Within DFT (r2SCAN), SrAg2Sn2 in P4/nmm is found to have a bandwidth of hyperbolic dispersion of 0.00 eV and a mean imaginary dielectric constant ε₂ due to interband transitions at wavelengths of 800 to 2500 nm of 27.
Within DFT (r2SCAN), Zn$_4$Zr$_3$Se in I4/mcm is found to have a bandwidth of hyperbolic dispersion of 0.00 eV and a mean imaginary dielectric constant ε₂ due to interband transitions at wavelengths of 800 to 2500 nm of 33.
Within DFT (r2SCAN), AgYO in Cmce is found to have a bandwidth of hyperbolic dispersion of 1.37 eV and a mean imaginary dielectric constant ε₂ due to interband transitions at wavelengths of 800 to 2500 nm of 3.0.
Within DFT (r2SCAN), Al$_7$CuY$_2$ in P4mm is found to have a bandwidth of hyperbolic dispersion of 0.00 eV and a mean imaginary dielectric constant ε₂ due to interband transitions at wavelengths of 800 to 2500 nm of 49.
Ti$_2$ScBa$_3$O$_9$ in P$\bar{3}$m1 was studied in DFT (r2SCAN), where its bandwidth of hyperbolic dispersion equals 0.00 eV and its mean imaginary dielectric constant ε₂ due to interband transitions at wavelengths of 800 to 2500 nm equals 0.87.
Al$_6$La in P4/nbm was studied in DFT (r2SCAN), where its bandwidth of hyperbolic dispersion equals 0.00 eV and its mean imaginary dielectric constant ε₂ due to interband transitions at wavelengths of 800 to 2500 nm equals 55.
Within DFT (r2SCAN), CuGaAl in P4/nmm is found to have a bandwidth of hyperbolic dispersion of 0.00 eV and a mean imaginary dielectric constant ε₂ due to interband transitions at wavelengths of 800 to 2500 nm of 23.
Within DFT (r2SCAN), CaYNi4In2 in Pmm2 is found to have a bandwidth of hyperbolic dispersion of 0.00 eV and a mean imaginary dielectric constant ε₂ due to interband transitions at wavelengths of 800 to 2500 nm of 39.
Au$_4$PdLa in P$\bar{6}$m2 was studied in DFT (r2SCAN), where its bandwidth of hyperbolic dispersion equals 0.00 eV and its mean imaginary dielectric constant ε₂ due to interband transitions at wavelengths of 800 to 2500 nm equals 40.
Within DFT (r2SCAN), Zr5Ni2Rh in I4/mcm is found to have a bandwidth of hyperbolic dispersion of 0.00 eV and a mean imaginary dielectric constant ε₂ due to interband transitions at wavelengths of 800 to 2500 nm of 59.
Within DFT (r2SCAN), CaLaPt2Zn2 in P-3m1 is found to have a bandwidth of hyperbolic dispersion of 0.00 eV and a mean imaginary dielectric constant ε₂ due to interband transitions at wavelengths of 800 to 2500 nm of 30.
Pt$_3$MgCa$_2$ in R$\bar{3}$m was studied in DFT (r2SCAN), where its bandwidth of hyperbolic dispersion equals 0.00 eV and its mean imaginary dielectric constant ε₂ due to interband transitions at wavelengths of 800 to 2500 nm equals 36.